Simulation summary

* tetragonal scheelite bismuth vanadium tetraoxide [I41/a]: r2SCAN calculated least direct gap 2.49 eV
* CaAcNi4 [P63mc]: r2SCAN net moment 0.0 μB/atom
* h⁺ in MgO at 0% and −1% strain: PBEsol with a tuned U self-trapping energy 0.281 eV, hopping barrier 0.365 eV
* K3SbO4 [P2/c], native O interstitial: r2SCAN binding energy of one added O atom -0.15 eV, volume that one added O atom takes up 13.4 Å³, change of the cell's net moment with one O atom added 0.00 μB